Calculated properties

AuSiTe (Pnma) by r²SCAN+rVV10 => shear modulus 13.8 GPa, Young's modulus 36.9 GPa, Poisson ratio 0.34, density 7.53 g/cm³, hydrostatic bulk modulus 37.4 GPa, universal anisotropy index 3.2
Zn₂GaAl (C2/m) by r²SCAN => shear modulus 20.2 GPa, Young's modulus 56.1 GPa, Poisson ratio 0.39, density 6.10 g/cm³, hydrostatic bulk modulus 81.6 GPa, universal anisotropy index 6.8
Y₂AsTe (P6₃/mmc) by r²SCAN+rVV10 => shear modulus 48.6 GPa, Young's modulus 120 GPa, Poisson ratio 0.24, density 5.91 g/cm³, hydrostatic bulk modulus 75.9 GPa, universal anisotropy index 0.29
AgCoF₃ (P1̄) by r²SCAN+U => shear modulus 10.2 GPa, Young's modulus 29.4 GPa, Poisson ratio 0.44, density 5.35 g/cm³, hydrostatic bulk modulus 77.7 GPa, universal anisotropy index 1.0
Y₄NiIr₃ (Pmmm) by r²SCAN => shear modulus 45.7 GPa, Young's modulus 122 GPa, Poisson ratio 0.34, density 10.4 g/cm³, hydrostatic bulk modulus 125 GPa, universal anisotropy index 0.22
ScTi₂Zn₃ (P4/mmm) by r²SCAN => shear modulus 53.3 GPa, Young's modulus 137 GPa, Poisson ratio 0.28, density 5.70 g/cm³, hydrostatic bulk modulus 104 GPa, universal anisotropy index 3.3
MnNi₄Pt₄ (I4/mmm) by r²SCAN => shear modulus 95.3 GPa, Young's modulus 249 GPa, Poisson ratio 0.31, density 15 g/cm³, hydrostatic bulk modulus 216 GPa, universal anisotropy index 0.67
Y₂Au₄GaAl₃ (P4̄m2) by r²SCAN => shear modulus 37.4 GPa, Young's modulus 101 GPa, Poisson ratio 0.35, density 9.52 g/cm³, hydrostatic bulk modulus 112 GPa, universal anisotropy index 0.19
Y₆MgZn₅ (Immm) by r²SCAN => shear modulus 35.0 GPa, Young's modulus 88.1 GPa, Poisson ratio 0.26, density 5.25 g/cm³, hydrostatic bulk modulus 60.7 GPa, universal anisotropy index 0.60
SrCa₂Si₃O₉ (P1̄) by r²SCAN => shear modulus 48.1 GPa, Young's modulus 121 GPa, Poisson ratio 0.26, density 3.43 g/cm³, hydrostatic bulk modulus 82.8 GPa, universal anisotropy index 0.50
La₂IrPd₃Ge₄ (P4mm) by r²SCAN => shear modulus 37.1 GPa, Young's modulus 101 GPa, Poisson ratio 0.37, density 9.28 g/cm³, hydrostatic bulk modulus 126 GPa, universal anisotropy index 0.90
Cu₂CoF₆ (C2/m) by r²SCAN+U => shear modulus 23.1 GPa, Young's modulus 62.2 GPa, Poisson ratio 0.35, density 4.58 g/cm³, hydrostatic bulk modulus 60.5 GPa, universal anisotropy index 6.5
NaH₂As₃O₉ (P1̄) by r²SCAN => shear modulus 27.1 GPa, Young's modulus 67.0 GPa, Poisson ratio 0.24, density 3.75 g/cm³, hydrostatic bulk modulus 40.1 GPa, universal anisotropy index 1.9
Sr₅Ag₄Zn (P4/mmm) by r²SCAN => shear modulus 15.5 GPa, Young's modulus 39.8 GPa, Poisson ratio 0.29, density 5.26 g/cm³, hydrostatic bulk modulus 31.0 GPa, universal anisotropy index 0.01
Ba3Bi2ScO9 (P-3m1) by r²SCAN => shear modulus 79.6 GPa, Young's modulus 198 GPa, Poisson ratio 0.25, density 7.33 g/cm³, hydrostatic bulk modulus 131 GPa, universal anisotropy index 0.05
La₃Ni₂Pd₂Si₄ (Immm) by r²SCAN => shear modulus 44.6 GPa, Young's modulus 118 GPa, Poisson ratio 0.32, density 6.66 g/cm³, hydrostatic bulk modulus 108 GPa, universal anisotropy index 0.15